compound & space group & case & theory & result \\
\hline
YZrPd$_{2}$ (110) & Amm2 & - & r²SCAN & workfunction 3.51 eV \\
Co$_{21}$Cu$_{6}$Al$_{25}$Ge$_{2}$ & R-3m & point defect $\mathrm{V_{Co}}^{×}$ & r²SCAN & vacancy-induced change in total magnetic moment 0.39 μB \\